At the GGA-PBE level, KFeTe2 (C2/c) (remark: doubtful: the gap is so narrow that the bands may be inverted) shows a conduction-band effective mass of 1.66 mₑ. According to GGA-PBE, cubic perovskite CsCdF3 (Pm-3m) has a conduction-band effective mass of 0.41 mₑ.